Simulation summary

HSE06 ΔSCF on r²SCAN+rVV10 geometries predicts that a surface Ga atom (bonded to 4 O; 4.7 Å below the adsorbate-free surface's top heavy atom) beside the adsorbed product of the step O-H* + O-AlMeCl* → (O)2AlCl* + CH4 (earlier: AlMe2Cl monomer binds at O-H and loses Me as CH4) on a-InGaZnO4 with OH coverage of 6.9 nm⁻² (adsorbate coverage of 0.86 per nm²) (remark: its lab check passed, but had no case like this; one small patch, and a learned potential made the glass; the surface is metastable, as it has a lower form; the product may have lower forms) has a ΔEB(Ga 2p3/2) relative to the substrate line of -0.20 eV.
r²SCAN on r²SCAN+rVV10 geometries predicts that a surface N atom (bonded to 2 Si, and to C of the adsorbate; 0.3 Å below the adsorbate-free surface's top heavy atom) beside intact adsorbed C2H4 on bare β-Si3N4(0001) (coverage 0.67 per nm²) (remark: the surface is metastable, as it has a lower form) has a ground-state Bader charge of N of -1.95 e and a Bader charge of N with the core hole (hole charge included) of -1.54 e.
r²SCAN+rVV10 predicts that a shorted capacitor of polar (Pca21) Hf0.5Zr0.5O2 (001) between Ti-ended TiN(111) electrodes (8 cation planes thick, ordered alloy, rock-salt TiN strained to fit the film, abrupt single-domain model, polarization counted from cubic fluorite, with Al in place of the metal of the electrode's first plane at its top interface, at the top electrode) (remark: this method missed its lab check; includes any change in the interface's bonding) has an effective charge-screening length l_eff of 0.050 Å.
LAK on r²SCAN geometries gives an In atom (bonded to 6 O; to 5 O without the defect; 3.22 Å from the defect) at interstitial H (charge -1; as H on metal; nearest metals Ga at 1.5 Å, Ga at 2.7 Å, Ga at 2.9 Å, In at 3.2 Å and Ga at 3.3 Å) in amorphous indium-gallium oxide (1:5 In:Ga) (remark: such values missed their lab check, which had only other elements; a learned potential made the glass; usually not the lowest form at this charge; includes a lasting rearrangement of the glass) a ¹¹⁵In quadrupolar coupling constant C_Q of -297 MHz.
transition-state theory with Eckart tunneling on PBE0-D3(BJ)//ωB97X-D3(BJ) predicts that the gas-phase protolysis Ru(C2H5)Cp(CO)2 + HBr → Ru(C2H5)Br(CO)2 + CpH (remark: the same calculation in ωB97M-V missed its lab check on rates) has a log10 k at 100 °C (high-pressure limit, k in cm³ molecule⁻¹ s⁻¹) of -29.3, a log10 k at 200 °C (high-pressure limit, k in cm³ molecule⁻¹ s⁻¹) of -26.0, a log10 k at 300 °C (high-pressure limit, k in cm³ molecule⁻¹ s⁻¹) of -23.9 and a log10 k at 400 °C (high-pressure limit, k in cm³ molecule⁻¹ s⁻¹) of -22.3.
binary-encounter-Bethe (BEB) theory on G0W0 levels//ωB97X-D3(BJ) gives gaseous XeF3 (name: xenon trifluoride) (remark: this method missed its lab check) a total electron-impact ionization cross section at the peak of 8.11 Å².
r2SCAN predicts that the boron interstitial (B_i) in ZrN (zirconium mononitride) (space group #225) (B replaces N and the displaced N goes off-lattice (lowest-energy site), 1 N neighbours, vs. α-rhombohedral B) (remark: not checked against measurements) has an energy of solution ΔE_sol (ZPE not included) of 3.53 eV.
DD-r²SCAN gives the hydrogen–iron complex (H_i–Fe_Ga) in wurtzite gallium(III) nitride (energetically preferred configuration in each charge state) (remark: not checked against measurements) a relaxation volume of the defect with charge 0 of 7.6 Å^3, a dE_f/dε for biaxial strain in the (001) plane, tension positive, q = 0 of -167 meV/%, a strain derivative of the defect formation energy for uniaxial stress along [100] (tensile strain positive), charge state 0, minimum over defect orientations of -69 meV/% and a maximum ∂E_form/∂ε over orientations, uniaxial tension along [100] with lateral relaxation, charge state 0 of -31 meV/%.
HSE06-D3(BJ)//r²SCAN+rVV10 predicts that the reaction SiH2Cl2(g) → SiH2Cl* + Cl* (dissociative adsorption; SiH2Cl goes to the P atom and Cl to the Ge atom) at the two atoms of one dimer (bare Ge and bare P) on H/Ge(001)-(2×1), H-covered everywhere but the reaction site (periodic surface cell, 2.56 nm²) (remark: r2SCAN+rVV10 missed its lab check on barriers) has an activation energy from the adsorbed state of 0.39 eV, a relative energy of the transition state (zero = separated reactants) of -0.18 eV, a barrier for the reverse reaction of 0.32 eV and a ΔE‡_overall, largest rise from any state to a subsequent one of 0.39 eV.
HISS predicts that the zirconium vacancy (V_Zr) in zircon (ZrSiO4) (net magnetization 1 μB (q = +1), 0 μB (q = 0)) has a ΔQ (+1/0) of 2.22 amu^½ Å and a maximum displacement of any atom between the q = +1 and q = 0 geometries of 0.19 Å.
optB88-vdW//rev-vdW-DF2 predicts that the reaction Ru(cymene)(chd)* + O* → Ru(cyclo[CH2CHCHCHCHCH])(cymene)* + OH* on Ru(10-15) precovered with 5.9 O per nm² (1.69 nm² cell, chd: 1,3-cyclohexadiene, cymene: p-cymene) (remark: the same calculation in rev-vdW-DF2 missed its lab check on clean surfaces' barriers; the layer rearranges into a higher form than its reference, and a lower one may exist; an adsorbate's ring lies on the surface, and has nearly left its metal; an adsorbed state may be short-lived; it may split as it lands; the barrier may be far too high, as the path may not begin at the reactant's lowest pose; the search may have missed a lower arrangement of the layer) has a transition-state energy relative to the separately adsorbed reactants of 1.59 eV.
r²SCAN+rVV10 gives a gain peak (mostly the O-H stretch of weakly hydrogen-bonded OH bonded to Si; the lower in wavenumber of 2 such) in the infrared difference spectrum (after less before, reacting groups only, field normal to the surface, 20 cm-1 line width) of the step La-O-H* + HfCl4 → La-O-HfCl3* + HCl (earlier: LaCp3 binds at O-H and loses Cp as CpH, then H2O replaces the grafted group's Cp with OH, releasing CpH (twice)) on low-cristobalite SiO2(101) (single-silanol coverage: 4.9 nm⁻²) (supercell cross-section 1.6 nm²) (remark: not checked against measurements; other bonds also changed, which the equation doesn't show; the product may have lower forms) a height-matched single-line IR intensity gained per simulation cell of 96 km/mol.